Computed values

1. half-Heusler MgAuSn (F-43m): LAK (remark: not checked against measurements) ρ₀λ product (constant mean free path approximation) 11.9 ×10⁻¹⁶ Ω m²
2. Pd<sub>7</sub>Se<sub>2</sub> (P2<sub>1</sub>/c), geometry optimized at the r²SCAN level, axis convention b < a < c: r2SCAN+SOC ρλ product (constant mean free path, from the direction-averaged conductivity) 26.4 ×10⁻¹⁶ Ω m²
3. NiAs-type rhodium monotelluride, r2SCAN-relaxed structure: HSE06 ρλ along the a axis at constant λ 14.8 ×10⁻¹⁶ Ω m², resistivity–mean free path product for transport along c, constant-λ approximation 7.60 ×10⁻¹⁶ Ω m², ρλ product (constant mean free path, from the direction-averaged conductivity) 11.2 ×10⁻¹⁶ Ω m²
4. NaZnSb (P4/nmm), r2SCAN structure: r2SCAN (remark: it has a gap, or nearly one, in some functional, so may be no metal) ρλ along the a axis at constant λ 106 ×10⁻¹⁶ Ω m², resistivity–mean free path product for transport along c, constant-λ approximation 640 ×10⁻¹⁶ Ω m², ρλ product (constant mean free path, from the direction-averaged conductivity) 147 ×10⁻¹⁶ Ω m²
5. LaPd (Cmcm), r²SCAN geometry, a < c < b setting: r2SCAN ρλ along the a axis at constant λ 13.0 ×10⁻¹⁶ Ω m², resistivity–mean free path product for transport along b, constant-λ approximation 16.7 ×10⁻¹⁶ Ω m², resistivity–mean free path product for transport along c, constant-λ approximation 9.27 ×10⁻¹⁶ Ω m², ρλ product (constant mean free path, from the direction-averaged conductivity) 12.3 ×10⁻¹⁶ Ω m²
6. MgZn2-type Na<sub>2</sub>Ba, r2SCAN-relaxed structure: r2SCAN+SOC (remark: a lower, magnetic state may exist) ρλ along the a axis at constant λ 33.2 ×10⁻¹⁶ Ω m², resistivity–mean free path product for transport along c, constant-λ approximation 56.5 ×10⁻¹⁶ Ω m², ρλ product (constant mean free path, from the direction-averaged conductivity) 38.5 ×10⁻¹⁶ Ω m²
7. ZrSn2 (Fddd), r2SCAN structure, axes a < b < c: r2SCAN+SOC ρλ along the a axis at constant λ 16.2 ×10⁻¹⁶ Ω m², resistivity–mean free path product for transport along b, constant-λ approximation 19.1 ×10⁻¹⁶ Ω m², resistivity–mean free path product for transport along c, constant-λ approximation 19.8 ×10⁻¹⁶ Ω m², ρλ product (constant mean free path, from the direction-averaged conductivity) 18.2 ×10⁻¹⁶ Ω m²
8. La2H5 (I41/amd), r2SCAN structure: PBEsol ρλ along the a axis at constant λ 45.9 ×10⁻¹⁶ Ω m², resistivity–mean free path product for transport along c, constant-λ approximation 27.1 ×10⁻¹⁶ Ω m², ρλ product (constant mean free path, from the direction-averaged conductivity) 37.2 ×10⁻¹⁶ Ω m²
9. YPdGa (Pnma), geometry optimized at the r²SCAN level, axis convention b < a < c: PBEsol ρλ along the a axis at constant λ 12.6 ×10⁻¹⁶ Ω m², resistivity–mean free path product for transport along b, constant-λ approximation 13.4 ×10⁻¹⁶ Ω m², resistivity–mean free path product for transport along c, constant-λ approximation 23.6 ×10⁻¹⁶ Ω m², ρλ product (constant mean free path, from the direction-averaged conductivity) 15.3 ×10⁻¹⁶ Ω m²
10. LiPd<sub>2</sub>Sn (Fm-3m): r2SCAN (remark: not checked against measurements; the phonons aren't converged; the lattice has imaginary phonons at 295 K in one or more functionals) ρ₀λ product (constant mean free path approximation) 8.28 ×10⁻¹⁶ Ω m²
11. MgCu2-type SrAl<sub>2</sub> (Fd-3m), r2SCAN-relaxed structure: LAK ρ₀λ product (constant mean free path approximation) 13.3 ×10⁻¹⁶ Ω m²
12. KNb4O6 (P4/mmm), r2SCAN structure: PBEsol ρλ along the a axis at constant λ 18.1 ×10⁻¹⁶ Ω m², resistivity–mean free path product for transport along c, constant-λ approximation 18.0 ×10⁻¹⁶ Ω m², ρλ product (constant mean free path, from the direction-averaged conductivity) 18.1 ×10⁻¹⁶ Ω m²